[HSE06@PBE] Al3B4N7 (Cm), at 2 GPa: computed band gap = 3.99 eV
[DFT-PBEsol] scandium tantalate (Cmc2_1), +3% [010] uniaxial strain: computed band gap = 3.11 eV
[revTPSS] AuAg3Sn4 (C2/m), in the AuCu3Sn4 lattice: computed band gap = 0.00 eV
[PW91] B1 zinc oxide, -1% biaxial strain parallel to (111): computed band gap = 0.79 eV; vs experimental value: unstrained ZnO (phase not stated): band gap 3.2 eV (probably optical gap)
[DFT-HSE06] Mg2CaHgO4 (R3m), P = 10 GPa: computed band gap = 2.73 eV
[DFT-PBEsol] GeSc2Se2Te2 (I-4m2), under biaxial strain of +1.6% in the (001) plane, other dimensions fixed (remark: doubtful: the gap is so narrow that the bands may be crossed or inverted): computed band gap = 0.14 eV
[PBEsol+D3(BJ)] InGaSeS (P3m1): computed band gap = 0.49 eV
[HSE03] Cu4ClI3 (Cm), at 1 GPa: computed band gap = 2.10 eV